First-principles data

[HSE06 ΔSCF on r²SCAN+rVV10 geometries] bare Ge(100), with buckled dimers (p(2×2)), surface Ge atom (bonded to 3 Ge, and to Zr of the adsorbate; 0.3 Å below the adsorbate-free surface's top heavy atom) beside intact adsorbed ZrCl4, coverage 0.78 per nm² (remark: its lab check passed, but had no case like this; a 3p hole stands in for the 3d one): Ge 3d5/2 binding energy (referenced to the vacuum level of the adsorbate-free surface, calibrated to one measured line) = 33.57 eV, binding energy offset of the germanium 3d5/2 photoemission peak from the substrate's own peak = -0.25 eV